DFT results

Within OFR2, LiAlSnSe4 [Imma] is found to have a strong-absorption edge at α = 10 × 10⁴ cm⁻¹ of 2.533 eV, an optical reflectance for 589 nm light of 26.66 %, a n(589 nm) of 3.105, an extinction coefficient at 589 nm of 0.291, a n(193 nm) of 1.667 and an extinction coefficient at 193 nm of 2.259.
Sn4SeS3 [Cm] was studied in r2SCAN+rVV10, where its strong-absorption edge at α = 10 × 10⁴ cm⁻¹ equals 1.589 eV, its optical reflectance for 589 nm light equals 47.50 %, its n(589 nm) equals 4.693, its extinction coefficient at 589 nm equals 1.829, its n(193 nm) equals 1.233 and its extinction coefficient at 193 nm equals 2.178.
Within HSE06, Cd4SiGeSe8 [Amm2] is found to have a strong-absorption edge at α = 10 × 10⁴ cm⁻¹ of 3.245 eV, an optical reflectance for 589 nm light of 19.77 %, a n(589 nm) of 2.601, an extinction coefficient at 589 nm of 0.000, a n(193 nm) of 1.966 and an extinction coefficient at 193 nm of 1.645.
B4As3P [P-43m] was studied in GW (G0W0 from HSE06), where its strong-absorption edge at α = 10 × 10⁴ cm⁻¹ equals 4.289 eV, its optical reflectance for 589 nm light equals 25.22 %, its n(589 nm) equals 3.018, its extinction coefficient at 589 nm equals 0.000, its n(193 nm) equals 4.983 and its extinction coefficient at 193 nm equals 2.054.
Hg substituting for Cd in Li2CdGeO4 [Pmn21] (1 in 4) was studied in r²SCAN, where its strong-absorption edge at α = 10 × 10⁴ cm⁻¹ equals 3.608 eV, its optical reflectance for 589 nm light equals 10.22 %, its n(589 nm) equals 1.940, its extinction coefficient at 589 nm equals 0.000, its n(193 nm) equals 1.745 and its extinction coefficient at 193 nm equals 0.425.
Sr4SnPbS6 [C2] was studied in r²SCAN, where its strong-absorption edge at α = 10 × 10⁴ cm⁻¹ equals 2.669 eV, its optical reflectance for 589 nm light equals 24.20 %, its n(589 nm) equals 2.936, its extinction coefficient at 589 nm equals 0.000, its n(193 nm) equals 1.641 and its extinction coefficient at 193 nm equals 1.388.
NaLi2BiO4 [Fmmm] was studied in HLE16, where its strong-absorption edge at α = 10 × 10⁴ cm⁻¹ equals 1.730 eV, its optical reflectance for 589 nm light equals 18.84 %, its n(589 nm) equals 2.354, its extinction coefficient at 589 nm equals 0.593, its n(193 nm) equals 1.352 and its extinction coefficient at 193 nm equals 0.522.
Te2SeSO8 [Cm] was studied in r²SCAN, where its strong-absorption edge at α = 10 × 10⁴ cm⁻¹ equals 3.665 eV, its optical reflectance for 589 nm light equals 14.27 %, its n(589 nm) equals 2.214, its extinction coefficient at 589 nm equals 0.000, its n(193 nm) equals 1.828 and its extinction coefficient at 193 nm equals 1.000.
CuGaBr4 [C2] was studied in PBEsol, where its strong-absorption edge at α = 10 × 10⁴ cm⁻¹ equals 2.426 eV, its optical reflectance for 589 nm light equals 16.55 %, its n(589 nm) equals 2.363, its extinction coefficient at 589 nm equals 0.130, its n(193 nm) equals 2.646 and its extinction coefficient at 193 nm equals 0.825.
Within PBEsol, BaSr3Ge2As4 [P21] is found to have a strong-absorption edge at α = 10 × 10⁴ cm⁻¹ of 1.281 eV, an optical reflectance for 589 nm light of 42.38 %, a n(589 nm) of 3.774, an extinction coefficient at 589 nm of 1.846, a n(193 nm) of 1.283 and an extinction coefficient at 193 nm of 1.989.
InGaAlAsSb2 [P1] was studied in r²SCAN, where its strong-absorption edge at α = 10 × 10⁴ cm⁻¹ equals 1.823 eV, its optical reflectance for 589 nm light equals 41.81 %, its n(589 nm) equals 4.389, its extinction coefficient at 589 nm equals 1.061, its n(193 nm) equals 0.929 and its extinction coefficient at 193 nm equals 2.430.
Within PBEsol, InAl4Sb5 [Imm2] is found to have a strong-absorption edge at α = 10 × 10⁴ cm⁻¹ of 1.853 eV, an optical reflectance for 589 nm light of 45.72 %, a n(589 nm) of 4.746, an extinction coefficient at 589 nm of 1.399, a n(193 nm) of 0.737 and an extinction coefficient at 193 nm of 2.101.
Within PBEsol, BaSr3O8 [Pmm2] is found to have a strong-absorption edge at α = 10 × 10⁴ cm⁻¹ of 5.427 eV, an optical reflectance for 589 nm light of 8.639 %, a n(589 nm) of 1.833, an extinction coefficient at 589 nm of 0.000, a n(193 nm) of 2.170 and an extinction coefficient at 193 nm of 0.316.
ullmannite-type IrBiSe was studied in PBEsol, where its strong-absorption edge at α = 10 × 10⁴ cm⁻¹ equals 1.203 eV, its optical reflectance for 589 nm light equals 51.57 %, its n(589 nm) equals 4.534, its extinction coefficient at 589 nm equals 2.612, its n(193 nm) equals 1.449 and its extinction coefficient at 193 nm equals 2.355.
Within rev-vdW-DF2, HfSSe [P21/m] is found to have a strong-absorption edge at α = 10 × 10⁴ cm⁻¹ of 1.591 eV, an optical reflectance for 589 nm light of 45.05 %, a n(589 nm) of 3.974, an extinction coefficient at 589 nm of 2.046, a n(193 nm) of 2.125 and an extinction coefficient at 193 nm of 2.058.
Within mBJ, Sn4Hg2S3Te3 [Pm] is found to have a strong-absorption edge at α = 10 × 10⁴ cm⁻¹ of 1.433 eV, an optical reflectance for 589 nm light of 47.74 %, a n(589 nm) of 3.943, an extinction coefficient at 589 nm of 2.398, a n(193 nm) of 1.389 and an extinction coefficient at 193 nm of 1.781.
Zn4As5P3 [P1] was studied in HSE06, where its strong-absorption edge at α = 10 × 10⁴ cm⁻¹ equals 2.572 eV, its optical reflectance for 589 nm light equals 30.83 %, its n(589 nm) equals 3.497, its extinction coefficient at 589 nm equals 0.000, its n(193 nm) equals 2.162 and its extinction coefficient at 193 nm equals 2.710.
BeCu2SnS4 [C2] was studied in SCAN0, where its strong-absorption edge at α = 10 × 10⁴ cm⁻¹ equals 3.189 eV, its optical reflectance for 589 nm light equals 21.28 %, its n(589 nm) equals 2.713, its extinction coefficient at 589 nm equals 0.000, its n(193 nm) equals 2.994 and its extinction coefficient at 193 nm equals 1.094.
Within PBEsol, MgAg2SiS4 [Fmm2] is found to have a strong-absorption edge at α = 10 × 10⁴ cm⁻¹ of 3.036 eV, an optical reflectance for 589 nm light of 22.11 %, a n(589 nm) of 2.773, an extinction coefficient at 589 nm of 0.080, a n(193 nm) of 2.501 and an extinction coefficient at 193 nm of 1.607.
Within PBEsol, Sb4SiSe7S [R3m] is found to have a strong-absorption edge at α = 10 × 10⁴ cm⁻¹ of 1.433 eV, an optical reflectance for 589 nm light of 45.00 %, a n(589 nm) of 4.816, an extinction coefficient at 589 nm of 1.097, a n(193 nm) of 1.187 and an extinction coefficient at 193 nm of 1.895.